Simulation summary

OrbMol (a learned potential, on PBE0 structures) gives the insertion of SiCl(CH3) into H3Si-F a binding energy of the complex of 20.42 kJ/mol, an insertion barrier of 22.45 kJ/mol and a reaction energy of -187.68 kJ/mol.